We ran r²SCAN on ScNi2Cd [Fm-3m] and found that its bulk modulus is 127 GPa. We ran PBEsol on Zr3Cr2Cu [Cmmm] and found that its volume is 16.6 Å³/atom. We ran SCAN+rVV10 on Mg2GeSiP4 [I-4] and found that its formation energy is -0.45 eV/atom. When copper trifluoride [C2/m] (shear strain of +1.5% between the [010] and [001] directions) is calculated with MACE-MPA-0+D3(BJ) (machine-learned potential), the energy relative to the unstrained cell is 0.087 meV/atom and the shear stress is 0.145 GPa.